[r²SCAN] InBiSe₂ (space group C2/c), on the lattice of InBiS2: average nearest-neighbor distance = 2.679 Å, average distance from the Se site to its 4 nearest neighbors = 2.685 Å
[rVV10] C18H8N4O2 (space group C2/m): heat of formation = -0.11 eV/atom
[mBEEF] Li₂HgBr₄ (space group Ama2) (remark: doubtful: it includes the strain energy of another functional's geometry): heat of formation = -1.28 eV/atom
[GW (G0W0@PBE)] Al3CoNi (space group P3m1): computed band gap Eg = 0.00 eV
[HISS] gamma-molybdenum monocarbide, +1.8% shear strain between [0001] and [11-20]: computed band gap Eg = 0.00 eV; vs observed: unstrained MoC (NaCl type, Fm-3m): band gap = 0 eV (a metal, no gap)
[PBEsol] Mn₂Ru₅Co (space group P3m1): atomic volume = 12.3 Å3/atom
[LDA] MgIn₂HfN₄ (space group P2/m) (remark: doubtful: it includes the strain energy of another functional's geometry): heat of formation = -0.83 eV/atom
[rMS-RPBEl] Mo3NbSe8 (space group P-6m2): DOS within ~0.4 eV of EF = 0.230 states/eV per atom
[PBEsol] InSbSe4 (space group P-1): heat of formation = -0.24 eV/atom
[PBEsol] Pt₂AgNiSi₄ (space group Pm): atomic volume = 14.5 Å3/atom
[r²SCAN] silver arsenate (Ag₃AsO₄) (space group P4̄3n), -1% biaxial strain in the (001) plane: DOS within ~0.4 eV of EF = 0.250 states/eV per atom, strain energy per atom = 0.955 meV per atom, ⟨σ∥⟩ (tension positive) = -0.923 GPa
[PBEsol] CuMg₅ (space group P4/mmm): bulk modulus B = 44 GPa